First-principles data

Si-I, point defect Ptᵢ, charge +1, spin 1/2, about C2h symmetry, nucleus: Si with 4 Si at 2.34 to 2.36 Å, 2.34 Å from the atom with the most spin, mean of 2 alike by HSE06 (remark: probably depends on the cell's size; the isotropic part lacks core polarization) -> isotropic part of the ²⁹Si hyperfine tensor 4.62 MHz, ²⁹Si anisotropic hyperfine parameter b (with A∥ = a + 2b) -0.96 MHz
Al-terminated CsCl-type NiAl(100) with 7.6 H atoms per nm², deposited at random and annealed, mean over 2 configurations, 131 Å² surface unit cell by r2SCAN + Boltzmann transport (remark: this method missed its lab check on pure metals) -> diffusivity of surface scattering, 1 - p (0 if perfectly specular) 0.460, surface-scattering contribution to the resistivity–thickness product per surface, thick-film limit 5.23 μΩ cm nm
theta-Al₂O₃, point defect Mg_Al, most stable geometry for each charge state by HSE06 (remark: not checked against measurements) -> ΔE_form at ε_vol = -1.5% (hydrostatic), q = -1, EF at VBM 101 meV, ΔE_form at ε_vol = +1.5% (hydrostatic), q = -1, EF at VBM -102 meV, change in defect formation energy at -2% biaxial strain in the (001) plane for charge state -1, with the Fermi level at the VBM 218 meV, change in defect formation energy at +2% biaxial strain in the (001) plane for charge state -1, with the Fermi level at the VBM -236 meV, change in defect formation energy at -1% strain under uniaxial stress along [100], charge state -1, Fermi level at the VBM 19 meV, change in defect formation energy at +1% strain under uniaxial stress along [100], charge state -1, Fermi level at the VBM -20 meV
gas-phase ion-pair formation e⁻ + ReO2(NMe2) → ReO2⁻ + NMe2⁺ + e⁻ by r2SCAN-D4//ωB97X-D3(BJ) (remark: not checked against measurements; a ground state's spin is unsure; the ion is taken intact, though it has a lower isomer) -> thermodynamic threshold (T = 0 K) 10.67 eV
low-density amorphous structure of InGaZnO₄ at 5.24 grams per cubic centimetre, Zn atom (bonded to 4 O; to 5 O without the defect; 2.26 Å from the defect) at an O vacancy (charge +2; the missing O was bonded to 2 In and 2 Zn; nearest metals Zn at 2.3 Å, Zn at 3.1 Å, In at 3.1 Å and In at 3.2 Å) by r2SCAN (remark: not checked against measurements; a learned potential made the glass; without the cell's charged background, about 0.2 eV higher per unit of positive charge; with the core hole its sign may differ) -> Zn 1s binding energy shift without final-state effects, relative to the Zn average in the defect-free film 0.30 eV, initial-state Zn 1s core-level shift (CLS) from the same atom's binding energy in the pristine structure -0.12 eV
(0001)-oriented AlN with three-quarters of a monolayer of fluorine atoms, referenced to the topmost aluminum layer, surface F atom (bonded to Al, and to Al of the adsorbate; 0.1 Å below the adsorbate-free surface's top heavy atom; one of 2 alike) beside reacted AlMe2Cl (split into C2H6Al (on Al and F) and Cl (on Al)), surface coverage 1.00 nm⁻² by r2SCAN+rVV10 (remark: the slab has an unscreened polarization field; other products may be lower) -> F–Al bond length 1.78 Å, r(F_surf–Al_ads) 1.77 Å
borosilicate glass with a 4:15 molar ratio of boron to silicon (model composition Si₃₀B₈O₇₂), reaction Si-O + H2O → Si-OH + H-O of one molecule with one Si-O bond, single typical site: bond length 1.63 Å, Si under attack with 4 O neighbors, departing O with 2 Si neighbors and a bond angle of 140° by PBE0-D3(BJ) on r2SCAN+rVV10 geometries (remark: barely checked against measurements; the glass is a bond-switching model; probably about 0.2 eV too low, to judge by coupled cluster on molecules) -> transition-state energy relative to the gas-phase molecule and pristine glass 1.37 eV, activation barrier ΔE‡ referenced to the molecule's most stable precursor state at the bond 1.79 eV
free-standing rhombohedral (R3) HfO₂(111) slab with 5 cation layers, indexed on a 5.1 × 5.1 × 5.1 Å cell, at -1.5% biaxial strain, bare, faces named by its polarization as cut by r2SCAN on r2SCAN+rVV10 geometries (remark: not checked against measurements; the film left that phase as it relaxed, and what it became depends on the search) -> (E_slab − N·E_bulk)/(2A), with E_bulk at the same strain as the slab 0.932 J m-2, total energy minus that of the strain-free bulk P21/c structure 477.4 meV per cation, vacuum level offset ΔE_vac (positive polar face minus negative polar face) 0.00 eV
TiN (100), bare, reaction Ru(C6H6)(chd) → Ru(chd)* + C6H6* (Ru(C6H6)(chd) = (benzene)(1,3-cyclohexadiene)ruthenium) at a full inhibitor layer of acetylacetone (enol) (bound by Hacac → C5H7O2* + ½ H2; 3.4 per nm²), less one molecule per cell,, 1.78 nm² supercell, gas pressure 10 Pa by transition-state theory on rev-vdW-DF2//r2SCAN+rVV10 (remark: not checked against measurements; a by-product's leaving isn't counted; from a constrained structure, not a true saddle; its electronic state is in doubt; the product can fall back, so it assumes a further step that takes 1 s; with estimated vibrations) -> log10(net TOF / s⁻¹) at 150 °C, without competing reactions -20.6, log10(net TOF / s⁻¹) at 250 °C, without competing reactions -19.1, log10(net TOF / s⁻¹) at 350 °C, without competing reactions -18.1
amorphous In-Zn mixed oxide with a molar In-to-Zn ratio of 1:2, O atom (of a hydroxyl; neighbours Zn at 2.04 Å (which has 4 O), In at 2.17 Å (6 O), In at 2.24 Å (5 O); H at 0.979 Å; 0.98 Å from the defect) at interstitial H (charge +1; as a hydroxyl; nearest metals Zn at 2.5 Å, In at 2.5 Å, In at 2.7 Å, In at 2.7 Å and In at 2.8 Å) by r2SCAN (remark: such values missed their lab check; a learned potential made the glass) -> ¹⁷O C_Q -5.81 MHz, quadrupolar asymmetry parameter ηQ 0.36
gaseous Ru(C2H4)(CO)4⁻, doublet, anion of: tetracarbonyl(ethylene)ruthenium by ωB97X-D3(BJ) -> Ru partial atomic charge (Hirshfeld) 0.22 e, sum of Hirshfeld atomic charges over the ethylene ligand -0.35 e, lowest carbonyl ligand Hirshfeld charge q(CO) -0.34 e, highest net charge on an individual carbonyl ligand from Hirshfeld population analysis -0.18 e, net Hirshfeld spin population at the Ru site 0.22, Hirshfeld spin population on the ethylene ligand 0.06
one Cu atom on suspended single-layer 1H-MoTe₂ with two vertically aligned Te vacancies, one per face, adatom at its adsorption site, supercell with 61 sheet atoms by r2SCAN+rVV10 -> highest occupied molecular orbital (HOMO) energy with respect to the vacuum on the atom's side of the sheet -4.59 eV, energy of the lowest unoccupied state referenced to the atom-side vacuum level -4.00 eV
wurtzite AlN co-doped with Ca (4.17% of cation sites) and Hf (4.17% of cation sites), cell and ions relaxed to zero stress, single Al₄₄Ca₂Hf₂N₄₈ SQS cell by r2SCAN -> open-circuit longitudinal sound velocity along the c axis 9.88 km/s
Rh (space group Fm3̄m), vacancy-trapped boron, boron with 5 Rh in its first coordination shell by r2SCAN -> lowest of the three local vibrational mode energies of B (host atoms fixed) 33 meV, B vibrational energy ħω (middle of three modes, frozen host lattice) 68 meV, vibrational quantum hν of B in a rigid host (stiffest of three modes) 68 meV
hydrogenated amorphous silicon carbide (a-SiC:H, 42 at.% H, Si₄₀C₄₄H₆₀ cell), reaction Si-CH3 + HCl → Si-Cl + CH4 of one molecule with one Si-CH3 bond, at one 1.87 Å bond picked for a low transition state, with the attacked Si bonded to 1 H and 3 C, and the leaving C to 3 H and 1 Si at angles of 107°, 112° and 114° to the bond by r2SCAN on r2SCAN+rVV10 geometries (remark: barely checked against measurements; the glass is a bond-switching model; probably about 0.2 eV too low, to judge by coupled cluster on molecules) -> transition-state energy relative to the gas-phase molecule and pristine glass 1.21 eV, activation barrier ΔE‡ referenced to the molecule's most stable precursor state at the bond 0.98 eV
AlI3 adsorbed on Al-terminated θ-CuAl2(001) precovered with 3.8 (Cp) per nm², simulation cell of 1.83 nm² in the surface plane by optB88-vdW//rev-vdW-DF2 (remark: the same calculation in rev-vdW-DF2 missed its lab check on clean surfaces; the surface itself rearranges; the search may have missed a lower arrangement of the layer) -> binding energy to the surface (negative if bound) -1.56 eV